Calculated properties

When a surface Ni atom (bonded to 4 Si, and to Mg of the adsorbate; level with the adsorbate-free surface's top heavy atom) beside intact adsorbed MgCp2 on bare Pnma-NiSi(010) (shortest cell edge along b) (surface concentration Γ = 0.89 nm⁻²) is calculated with r2SCAN ΔSCF on r2SCAN+rVV10 geometries (remark: its lab check passed, but had no case like this; the thin slab distorts; the surface is metastable, as it has a lower form; partly dissociated, with a bond stretched by over 18%; at best metastable, as a reacted form is lower), the Ni 2p3/2 core-level shift with respect to the substrate line is -0.69 eV, the Ni 2p3/2 core-level shift excluding final-state screening, relative to the same line of the substrate is -0.79 eV and the core-hole screening contribution to the Ni 2p3/2 BE shift relative to the substrate signal is 0.10 eV.

When an In atom (with a share of the trapped electrons; neighbours O at 2.21, 2.23, 2.28 and 2.49 Å; nearest metal Zn at 2.86 Å; 4.08 Å from the defect) at interstitial H (charge -1; as a hydroxyl; nearest metals Ga at 2.3 Å, Ga at 2.4 Å, Zn at 2.6 Å, Zn at 2.6 Å and Zn at 2.6 Å) in amorphous multicomponent oxide with In, Ga and Zn cations in a mole ratio of 2:1:1 is calculated with HSE06 on r2SCAN geometries (remark: such values missed their lab check, which had only other elements; a learned potential made the glass; it may ionize in a larger cell; metals trap two of the electrons, and in HSE06 such forms are almost never as stable as charge +1; the sign means little, as η is near 1), the ¹¹⁵In quadrupolar coupling constant C_Q is -182 MHz and the electric field gradient asymmetry parameter is 0.83.

We ran one-shot HSE06 on r2SCAN+rVV10 orbitals and geometries on an antipolar Pbca ZrO₂ (010) slab in vacuum (6 cation layers) (top and bottom surfaces each with 5 H₂O added per 51 Å², Miller indices of the 10.1 × 5.3 × 5.1 Å cell) (remark: the same calculation in r2SCAN+rVV10 missed its lab check) and found that its E_surf (mean of both faces, relative to the crystal and free H2O at 0 K) is -0.12 J/m² and its binding energy per adsorbed H₂O relative to the pristine film (negative for favorable binding) is -1.063 eV.

We ran r2SCAN+rVV10 on an inhibitor layer of (tert-butyl)(dimethylamino)dimethylsilane (bound by SiMe2(tBu)(NMe2) + H* → SiC6H15* + C2H7N) on amorphous SiO2 with 4.1 OH per nm² (1.45 nm² cell, 0.7 molecules per nm²) (remark: one patch of a glass that a learned potential made; the slab has a lower form) and found that its slab E_HOMO (vacuum level = 0) is -6.67 eV and its slab CBM position on the absolute (vacuum) energy scale is -1.70 eV.

We ran scalar-relativistic MP2 on the As + Pd system (two neutral atoms in free space) (most stable electronic state found, E = 0 for the dissociated atoms) (remark: not checked against measurements) and found that its interaction energy at a separation of 1.6 Å is 6.624 eV, its interaction energy at a separation of 1.8 Å is 0.465 eV, its interaction energy at a separation of 2 Å is -1.446 eV and its interaction energy at a separation of 2.2 Å is -1.679 eV.

When one aluminum atom incorporated on the titanium sublattice of Ti₅Si₃ at 1.1 Å below the Si/Ti-terminated (0001) face is calculated with RPBE on rescaled rev-vdW-DF2 geometries (remark: the same calculation in rev-vdW-DF2 missed its lab check on pure metals; reference state: not fully relaxed), the solute segregation energy (zero at the corresponding site 3.8 Å deep, negative where this site is more stable) is 0.03 eV.

We ran PW6B95-D3(BJ)//ωB97X-D3(BJ) on the gas-phase ligand exchange SiF4 + Si2H6 → SiHF3 + SiH3SiH2F (remark: not checked against measurements) and found that its Δ‡H at 298 K (singlet PES, referenced to separated reactants) is 159.6 kJ mol⁻¹.

When Al on W's site in 2H-WSe2 [P63/mmc] is calculated with DD-RSH-CAM (remark: this method missed its lab check on levels), the E_ZPL (electron capture, initial charge 0) is 0.97 eV, the relaxation energy for electron capture in charge state 0 is 0.06 eV, the luminescence peak if a centre of charge 0 captures an electron radiatively is 0.91 eV and the photoluminescence linewidth at 300 K for recombination of a conduction-band electron with the defect in charge state 0 is 0.13 eV.

When indium impurity at the CSL Σ3 (112)[1-10] symmetric tilt boundary in face-centred cubic copper (0.63 nm² per solute atom) is calculated with r2SCAN meta-GGA (remark: only its sign was checked against measurements), the Rice-Wang strengthening energy per solute atom (positive = strengthening, negative = embrittling), solute left at its as-cleaved site is -0.48 eV and the Δ(2γ_int), solute left at its as-cleaved site is -0.12 J/m².

We ran B3LYP-D4/C-PCM with no outer waters on aqueous [Ni(C6H6O7)(H2O)3] (octahedral, triplet, ligand bound by 1 alcohol OH and 2 carboxyl O, protonated at carboxyl O and coordinated alcohol O; ligand, in any protonation state: citrate) and found that its length of the O–H bond to the most positive H atom is 0.978 Å, its zero-point vibrational energy (ZPVE) is 537.0 kJ mol⁻¹ and its coordination number of nickel is 6.

When an O atom (bonded to 1 In, 1 Ga and 1 Zn; 2.95 Å from the defect) at an O vacancy (charge +2; the missing O was bonded to 2 Ga and 1 Zn; nearest metals Ga at 1.7 Å, Zn at 1.9 Å, Ga at 1.9 Å, Zn at 3.3 Å and In at 3.3 Å) in amorphous multicomponent oxide with In, Ga and Zn cations in a mole ratio of 1:1:2 is calculated with HSE06 on r2SCAN geometries (remark: such values missed their lab check; a learned potential made the glass; the structure isn't a minimum in HSE06; includes a lasting rearrangement of the glass), the nuclear quadrupole coupling constant C_Q of ¹⁷O is 5.64 MHz.

We ran r2SCAN meta-GGA on Ruᵢ in bixbyite diindium trioxide (remark: the spin is unsure; a lower state may be missing) and found that its number of unpaired electrons per defect of charge +5 is 3, its number of unpaired electrons per defect of charge +4 is 2, its number of unpaired electrons per defect of charge +3 is 1, its number of unpaired electrons per defect of charge +2 is 0.0, its local magnetic moment on the Ru atom in charge state +5, within its PAW sphere is 1.94 μB and its local magnetic moment on the Ru atom in charge state +4, within its PAW sphere is 1.48 μB.

We ran r2SCAN-D4//ωB97X-D3(BJ) on the Zr⁺ + O + 2e⁻ channel of gas-phase ZrO electron ionization (remark: not checked against measurements; a ground state's spin is unsure; an atom's spin-orbit lowering may be too small) and found that its thermodynamic threshold (T = 0 K) is 14.31 eV.

We ran optB88-vdW//rev-vdW-DF2 on Ni(tmeda) adsorbed on Si-terminated NiSi2(111) (tmeda: tetramethylethylenediamine) (remark: the same calculation in rev-vdW-DF2 missed its lab check) and found that its E_f (vs. Ni(s), CH₄(g), NH₃(g), H₂(g)) is 3.78 eV.

We ran LAK on r2SCAN geometries on an O atom (bonded to 3 In and 1 Zn at 2.08 to 2.35 Å) in amorphous multicomponent oxide with In, Ga and Zn cations in a mole ratio of 5:1:6 (non-defective cell, melt-quench realization 1) (remark: such values missed their lab check; a learned potential made the glass) and found that its nuclear quadrupole coupling constant C_Q of ¹⁷O is 3.17 MHz.

When gaseous AlMe2(PH3)⁻ (singlet, anion of: dimethyl(phosphine)aluminium) is calculated with ωB97X-D3(BJ), the zero point energy (ZPE) is 2.595 eV.

When B on Al's site in GaAl7N8 [Cm] (an ordered alloy, on the 4b site with 4 N neighbours at a mean 1.89 Å, with the pure elements as reservoirs) is calculated with r2SCAN with HSE06 band edges (remark: not checked against measurements), the ΔH_f (E_F = E_VBM + E_g/2) is 2.53 eV and the stable charge state q at midgap E_F is 0.00 e.

We ran r2SCAN+rVV10 on P42/nmc-phase HfO₂ (tetragonal) (lattice-matched to the polar phase's (001) plane under 0% biaxial strain, in its own preferred orientation by energy) (remark: this method missed its lab check) and found that its relative energy with respect to the ferroelectric Pca2_1 film is 85.8 meV per formula unit.

We ran r2SCAN+rVV10 on sphalerite-type GaN with Sb occupying 4.17% of the cation sublattice (stress-free, Ga₄₆Sb₂N₄₈ SQS supercell, one configuration) and found that its average effective coordination number of Ga is 4.0, its average bond length l_av of Ga is 1.950 Å, its average effective coordination number of Sb is 4.0, its average bond length l_av of Sb is 2.172 Å, its average effective coordination number of N is 3.9 and its average bond length l_av of N is 1.954 Å.

When an O atom (neighbours Ga at 1.84 Å (which has 4 O), Ga at 1.86 Å (4 O), In at 2.18 Å (5 O)) in amorphous InGaZnO₄ quenched at 270 K/ps (defect-free, melt-quenched sample 4, broadened by 1 eV, energy scale aligned to the experimental peak of ZnO) is calculated with r2SCAN with a full core hole (remark: not checked against measurements; a learned potential made the glass), the cross section at the 1st of 2 maxima in the O K-edge NEXAFS spectrum is 0.99 Mb and the peak absorption cross section at the oxygen K edge (2nd peak out of 2) is 1.10 Mb.

We ran HSE06 on r2SCAN+rVV10 geometries on the P21/c monoclinic phase of HfO₂ with Ce dopants occupying 6.25% of cation sites (+3% biaxial strain relative to the polar phase's (111) plane, lowest-energy orientation for this phase, one Hf₃₀Ce₂O₆₄ SQS cell) (remark: not checked against measurements) and found that its relative energy with respect to the ferroelectric Pca2_1 film is -36.4 meV per formula unit.

We ran ωB97M-V//ωB97X-D3(BJ) on the unimolecular decomposition of the free GeH(OH)₃ cation to H + Ge(OH)₃⁺ (remark: not checked against measurements) and found that its dissociation energy at 0 K is 0.46 eV.

When a C atom (bonded to H, N and C; one of 2 alike) of intact adsorbed pyridine on bare, unpassivated (110) GaAs (surface concentration Γ = 0.74 nm⁻²) is calculated with r2SCAN on r2SCAN+rVV10 geometries (remark: less sure, as electrons probably drifted into a level that the hole pulls down), the C Bader charge (core-hole state, incl. hole charge) is -0.70 e and the change in adsorbate Bader electron population from the ground state to the core-hole state (overestimates electron transfer) is 0.39.

When an O atom (bonded to Mo, and to 3 Co of the surface) of intact adsorbed MoO2Cl2 on bare Co(0001) (coverage 1.19 per nm²) is calculated with PBEsol ΔSCF on r2SCAN+rVV10 geometries (remark: not checked against measurements; partly dissociated, with a bond stretched by over 18%; at best metastable, as a reacted form is lower), the O 1s binding energy shift relative to O bonded to Mo in gas-phase MoO₂Cl₂ (work function of the adsorbate-free surface added) is -2.60 eV.